Within HISS, an As vacancy near the Al2O3/In-terminated InAs(001) interface (2.0 Å into the InAs from interface 1, the upper cation-terminated (001) face of InAs against Al2O3, at a site bonded to 4 In) (remark: one site in one model; a nearby site is lower; a lower state of another sort isn't counted; includes a wider rearrangement of the stack; the defect moves or rebonds away from this site; not converged with the cell's size; the same calculation in HSE06 missed its lab check) is found to have an effective correlation energy U for defect charge q = +2 of -0.42 eV.
The removal of one surface atom as GaBr3(g) on originally adsorbate-free amorphous InGaZnO4 following an uptake of 7.7 HBr per nm² (1.16 nm² cell) was studied in HSE06//r²SCAN+rVV10 (remark: not checked against measurements; a rebuilt layer, which a real surface needn't reach; an upper bound; one patch of a glass that a learned potential made), where its lowest removal energy found among the sites, with any ligands supplied by the surface equals 3.42 eV.
A C atom (in C4H12NSi; bonded to 3 H and C; one of 2 alike) of the adsorbed product of the step Si-H* + SiH2(NEt2)2 → Si-SiH2(NEt2)* + HNEt2 on Si0.5Ge0.5(100)-(2×1), with one H on each dimer atom (coverage 0.82 per nm²) was studied in r²SCAN ΔSCF on r²SCAN+rVV10 geometries (remark: its lab check passed, but had no case like this; one random arrangement of the alloy; the product may have lower forms), where its C 1s binding energy (referenced to the vacuum level of the adsorbate-free surface, calibrated to one measured line) equals 289.42 eV.
An In atom (with a share of the trapped electrons; neighbours O at 2.10, 2.13, 2.17 and 2.22 Å; nearest metal Zn at 2.98 Å; 1.97 Å from the defect) at an O vacancy (charge 0; the missing O was bonded to 3 In and 1 Zn; nearest metals In at 2.0 Å, In at 2.2 Å, In at 2.5 Å, Zn at 3.3 Å and In at 3.5 Å) in a-InZnO (In:Zn = 5:1) was studied in LAK on r²SCAN geometries (remark: such values missed their lab check, which had only other elements; a learned potential made the glass; it may ionize in a larger cell), where its C_Q(¹¹⁵In) equals 179 MHz and its quadrupole asymmetry parameter η equals 0.17.
Interstitial H next to an O monovacancy in m-HfO2 (on the O site with 3 Hf neighbours at a mean 2.08 Å, net spin 0 μB at charge +1 and 1 μB at charge 0) was studied in HSE06 (remark: one charge is never the lowest (negative U); from an extrapolated curve; such barriers missed their lab check, and real ones can be far lower), where its E_b,n (classical, CC diagram, q = +1 before capture) equals 0.04 eV and its activation barrier for capture of an electron at charge +1, Marcus model equals 0.05 eV.
A C atom (in C9H17N2Zr; bonded to H, 2 C and Zr; one of 5 alike) of the adsorbed product of the step ZrCp(NMe2)3 → Zr(C5H5)(NMe2)2* + NMe2* on unpassivated germanium (100) in the p(2×2) tilted-dimer structure (coverage 0.78 per nm²) was studied in r²SCAN ΔSCF on r²SCAN+rVV10 geometries (remark: not checked against measurements; the product may have lower forms; less sure, as electrons probably drifted into a level that the hole pulls down), where its C 1s ΔBE relative to C bonded to H, 2 C and Zr in gaseous CpZr(NMe2)3 equals 0.12 eV and its final-state (screening) part of the C 1s shift (relative to C bonded to H, 2 C and Zr in gaseous ZrCp(NMe2)3) equals -1.52 eV.
Within RPBE//rev-vdW-DF2, AlH(dmap) adsorbed on Al-terminated NiAl(100) (dmap: 1-dimethylamino-2-propoxide) (remark: the same calculation in rev-vdW-DF2 missed its lab check) is found to have an energy of formation from Al(s), CH4(g), H2O(g), NH3(g) and H2(g) of 3.58 eV.
Within harmonic transition-state theory on optB88-vdW//rev-vdW-DF2, the reaction Hf(N(CH3)2)2(NH2)(Cp)* → Hf(N(CH3)2)2(Cp)* + NH2* on Hf/N-terminated HfN(100) (remark: the same calculation in rev-vdW-DF2 missed its lab check on barriers) is found to have a log10(k_f/s⁻¹) at 200 °C of 4.3, a log10(k_f/s⁻¹) at 300 °C of 5.9, a log10(k_f/s⁻¹) at 400 °C of 7.0 and a log10 of the reverse rate coefficient in s⁻¹ per surface site at 300 °C, for unit coverages of the reacting species of 6.9.
the SiH3Cl* → SiH2Cl* + H* step on Si-terminated NbSi2(10-12) at a CH3O precoverage of 7.8 nm⁻² (1.53 nm² cell) was studied in harmonic transition-state theory on rev-vdW-DF2 (remark: this method missed its lab check on clean surfaces' barriers; the surface itself rearranges; an adsorbed state may be short-lived; it may split as it lands; the layer rearranges into a higher form than its reference, and a lower one may exist; the barrier may be far too high, as the top wasn't joined to the reactant; no saddle, as the path falls straight to the products), where its log10(k_f/s⁻¹) at 200 °C equals 2.2, its log10(k_f/s⁻¹) at 300 °C equals 3.6 and its log10(k_f/s⁻¹) at 400 °C equals 4.5.
Within r2SCAN, Ge1 Te1 (R3m) (polar rhombohedral structure, in shear on (11-20) along [-1101], other stresses relaxed) is found to have a true shear stress τ at γ = 1.4% of 0.52 GPa, a true shear stress τ at γ = 3.5% of 1.26 GPa and a true shear stress τ at γ = 5.2% of 1.77 GPa.
Within r²SCAN on r²SCAN+rVV10 geometries, the adsorbed product of the step O-Fe(C5H5)* + HCOOH → O-Fe(O2CH)* + CpH (earlier: FeCp2 binds at O-H and loses Cp as CpH) on OH-terminated α-cristobalite SiO2(101) bearing 4.9 single Si–OH groups per square nanometer (coverage 0.61 per nm²) (remark: the product may have lower forms) is found to have an adsorbate-induced vacuum level shift relative to the adsorbate-free surface of -0.17 eV.
Substitutional Li on the Ga site next to substitutional Fe on the Ga site in β-Ga2O3 (charge 0, spin 5/2, on the Ga site with 4 O at a mean 1.84 Å and the Ga site with 6 O at a mean 2.00 Å, about C1 symmetry, nucleus: Ga with 6 O at 1.93 to 2.07 Å, 4.68 Å from the atom with the most spin) was studied in PBEsol on HSE06 geometries (remark: not a gapped ground state in this method; the isotropic part lacks core polarization), where its A_iso(⁶⁹Ga) equals -14.2 MHz and its ⁶⁹Ga anisotropic hyperfine parameter b (A∥ = a + 2b) equals -0.20 MHz.
the reaction SiH3Cl* → SiH3* + Cl* on Si-terminated TaSi2(10-12) precovered with 7.9 Br per nm² (1.53 nm² cell) was studied in optB88-vdW//rev-vdW-DF2 (remark: not checked against measurements; the surface itself rearranges; an adsorbed state may be short-lived; the layer rearranges into a lower form than its reference; the layer has a lower arrangement that the search missed; may include a further rebuilding of the surface), where its surface reaction energy ΔE, each adsorbate in its own cell equals 1.17 eV.
An O atom (bonded to 2 Si at 1.60 to 1.63 Å with an angle of 154°; 4.2 Å from the defect's centre; 0.3 Å into the amorphous SiO2 from the interface) at a Si vacancy with added 3 H (charge -1; 3.3 Å into the Si from the interface) in a stack of SiO2 on Si(001) (model 3) was studied in r²SCAN ΔSCF on HSE06 geometries (remark: atoms' shifts narrowly missed their lab check; one small model of the interface), where its ΔE_B(O 1s) relative to the same atom in the defect-free system equals -0.27 eV.
Al on Si's site next to C on Si's site in 3C-SiC (F-43m) (in its lowest form at each charge) was studied in DD-r²SCAN (remark: not checked against measurements), where its minimum principal component of the elastic dipole tensor, charge state +1, Fermi level at the valence band maximum (positive for expansion) equals -7.8 eV, its P_2 (principal elastic dipole components ordered P_1 ≤ P_2 ≤ P_3, positive = expansive), q = +1, E_F = E_VBM equals -6.0 eV and its elastic dipole tensor, max. principal value (q = +1, E_F at VBM, > 0 for expansion) equals 2.1 eV.
the gas-phase oxidative addition Cu(hfac) + N2H4 → Cu(hfac)(NH2)2 (hfac: hexafluoroacetylacetonate) was studied in ωB97X-D3(BJ), where its Hirshfeld charge at the Cu center of the product equals 0.64 e.
Interstitial H next to substitutional Zn on the In site in bixbyite In2O3 (on the In site with 6 O neighbours at a mean 2.19 Å, net spin 1 μB at charge +1 and 0 μB at charge 0, in a metastable form at charge +1) was studied in r2SCAN (remark: the host itself traps this carrier about as well; this method missed its lab check), where its (0/1+) thermodynamic transition level above the valence band edge equals 0.08 eV and its donor ionization energy (0/1+) equals 1.59 eV.
Within harmonic transition-state theory on RPBE//rev-vdW-DF2, the surface reaction cyclo[CH2CH2CH2CH2CH2CH]* -> cyclo[CH2CH2CH2CH2CHCH]* + H* on the (110) face of tetragonal MoSi2, Mo/Si-terminated (remark: the barrier may be too low, as DFT didn't follow the whole path) is found to have a log10(k_f/s⁻¹) at 200 °C of 5.9, a log10(k_f/s⁻¹) at 300 °C of 7.3, a log10(k_f/s⁻¹) at 400 °C of 8.2 and a log10 of the reverse rate coefficient in s⁻¹ per surface site at 300 °C, for unit coverages of the reacting species of 7.1.
An Al atom (bonded to 1 H at 1.67 Å and 4 O at 1.82 to 1.93 Å; bonded to the added H; 2.0 Å into the amorphous Al2O3 from the interface at the Ga face (0001) of GaN) at an O vacancy with added 2 H (charge 0; 0.7 Å into the amorphous Al2O3 from the interface at the Ga face (0001) of GaN) in a stack of GaN(0001)–Al2O3 interface structure was studied in r²SCAN ΔSCF on HSE06 geometries (remark: atoms' shifts narrowly missed their lab check; one small model of the interface; the glass has partly ordered; the frozen core made Al's shifts 12% off in test molecules), where its ΔBE(Al 2p) vs. the interior mean of defect-free amorphous Al2O3 equals -0.47 eV.
the second transition state in the aqueous cleavage of the Si-Si bond of SiH(OH)2-SiH3 (a cluster model of silicon) by OH⁻ with N(CH3)4⁺ (3 further explicit waters, etchant at 1 mol/L, its parts already together, associative path; at this point: Si-Si breaks) was studied in ωB97M-V/SMD//B3LYP-D4, where its Wiberg bond index of the Si–Si bond to the leaving group equals 0.40, its IAO net charge q(Si) of the central atom equals 1.52 e and its intrinsic atomic orbital (IAO) charge of the departing silicon equals -0.18 e.
Within r²SCAN+rVV10, the band of the C-O stretch of O bonded to C and two W (the lower in wavenumber of 2 such; one mode per cell) at the reacting site after the step Mo(CO)6 → Mo(CO)5* + CO* on clean (110) surface of tungsten (1.1 nm² cell) (remark: not checked against measurements; the product may have lower forms) is found to have an infrared intensity per cell for polarization perpendicular to the surface of 0.8 km/mol.
Within r2SCAN, Sb diffusion via vacancies in zirconium carbide ZrC (Fm-3m) (on C's site, paired with a vacancy of C) is found to have a Bader atomic charge of antimony in the transition-state configuration of -0.58 e, a m_Sb at the TS of 0 μ_B, a relaxation volume at the saddle point of 30.0 Å3, a nearest antimony-carbon distance at the transition state of 2.12 Å and a nearest antimony-zirconium distance at the transition state of 2.62 Å.
A Ru atom (bonded to 6 C, and to 2 Ru and 2 Al of the surface) of intact adsorbed RuCp2 on clean (110) surface of RuAl (coverage 1.00 per nm²) was studied in RPBE ΔSCF on r²SCAN+rVV10 geometries (remark: its lab check passed, but had no case like this; partly dissociated, with a bond stretched by over 18%; at best metastable, as a reacted form is lower; less sure for a transition metal in a compound), where its Ru 3d5/2 chemical shift referenced to the substrate's own Ru 3d5/2 line equals 0.96 eV.
Within r²SCAN+rVV10 on rev-vdW-DF2 geometries, an ordered monolayer of the phosphonic acid C6H6F9O3P (R-PO(OH)2 → RPO3H* + ½ H2, R = 1H,1H,2H,2H-perfluorohexyl) on (0001) face of bare cobalt (2.72 molecules per nm², 1 per cell) (remark: this kind of calculation missed its lab check; such changes were mostly too negative) is found to have a work function change upon coating of -1.20 eV.